r2SCAN+rVV10 run on a-Si3N4 surface model with NH2 and NH terminations (areal densities of 4.3 and 4.3 nm⁻², respectively), band of the antisymmetric N-H stretch of hydrogen-bonded NH2 bonded to Si (one mode per cell) at the reacting site after the step N-H* + SiMe3(NMe2) → N-SiMe3* + HNMe2, lateral cell size 1.2 nm² (remark: such values missed their lab check in r2SCAN+rVV10; one small patch, and a learned potential made the glass; the product may have lower forms; rough for a hydrogen-bonded group) finished: Morse-estimated fundamental ν01 = 3436 cm-1